[DFT (PBE)] Ni3Cu3Sn2 (Pm, monoclinic): shortest distance from Ni to its first shell of neighbours = 2.573 Å, longest distance from Ni to its first shell of neighbours = 2.874 Å